DFT results

Formula & Space group & Case & Theory & Remark & Result \\
\hline
Ag2InGaSe2Te2 & C2 & Bi substituting for Se, 1 in 8 & PET-OMat-S (machine-learned potential) & - & substitutional energy 1.5 eV \\
Ge$_{2}$SiN$_{4}$ & R3m, no. 160 & - & SevenNet-0 (machine-learned potential) & - & E$_{f}$ -0.3 eV per atom \\
Pb$_{2}$CdSeTe$_{2}$ & C2/m, no. 12 & (110)-oriented surface, thickness t = 4.2 Å & TM & - & valence band maximum below the vacuum level 4.8 eV \\
MgPd$_{8}$ intermetallic & I4/mmm, no. 139 & (100)-oriented surface, thickness t = 8.2 Å & SCAN+rVV10 & doubtful: it includes the strain energy of another functional's geometry & E$_{surf}$ 2.1 J/m2 \\
Sr$_{5}$Ga$_{2}$Al$_{3}$Sn intermetallic & P$\bar{6}$m2, no. 187 & point defect Pb$_\text{Ga}$, 1/6 substitution & r²SCAN+SOC & - & substitutional energy -0.1 eV \\
TiTaMn intermetallic & I4mm, no. 107 & (110)-oriented surface, thickness t = 10.7 Å & BEEF-vdW & doubtful: it includes the strain energy of another functional's geometry & E$_{surf}$ 2.4 J/m2 \\
Mo2SSeTe2 & - & sheet & DFT-LDA & doubtful & E$_{vac}$ − E$_{CBM}$ 4.0 eV \\
MgPdGa & I4mm & - & DFT (PBEsol) & - & E$_{f}$ -0.6 eV per atom \\
RhAuGa$_{3}$ intermetallic & C2/m, no. 12 & (110)-oriented surface, thickness t = 13.1 Å & r2SCAN meta-GGA & doubtful: the cells may differ in a second way, such as a distortion that only some of them made, so their differences needn't come from the stated change & E$_{surf}$ 0.8 J/m2 \\
Sc4PdCu2Ga & R-3m & neutral Cu-on-Pd antisite, 32-atom cell & r2SCAN meta-GGA & - & average outward relaxation of the first-neighbor shell around the defect -0.018 Å; maximum host-atom displacement Δr$_{max}$ 0.018 Å \\
Zr$_{2}$PdAl$_{3}$ intermetallic & R$\bar{3}$m, no. 166 & point defect Nb$_\text{Zr}$, 1/8 substitution & HSE06 hybrid DFT & - & density of states within about 0.4 eV of the Fermi energy 0.618 states/eV per atom \\
rubidium copper oxide (RbCuO$_{2}$) & Cmcm, no. 63 & (100)-oriented surface, thickness t = 12.1 Å & HSE06 hybrid DFT & - & mean NN distance 2.045 Å; height difference between the highest and lowest nuclei in the film 9.739 Å; shortest nearest-neighbor distance 1.809 Å \\
Ta2WMoS8 & Imm2 & P substituting for S (site 3 of 4), 1 in 16 & r²SCAN+D3(BJ) & - & lattice constant a 3.251 Å; b-axis length 24.55 Å; c 5.632 Å; mean distance between the dopant and its 3 nearest neighbours 2.440 Å; atomic volume change ΔΩ/Ω$_{0}$ 0.194 % \\
Bi$_{2}$InO$_{4}$F & C2/m, no. 12 & (010)-oriented surface, thickness t = 8.5 Å & DFT (PBEsol) & - & E$_{surf}$ 1.0 J/m2 \\
Rh2B & - & (001) film, about 8 Å thick & vdW-DF3-opt2 & - & density of states within about 0.2 eV of the Fermi energy 1.046 states/eV per atom \\
Sr$_{3}$PdSn$_{3}$Bi$_{2}$ intermetallic & P31m, no. 157 & - & HSEsol & - & density of states within about 0.4 eV of the Fermi energy 0.405 states/eV per atom \\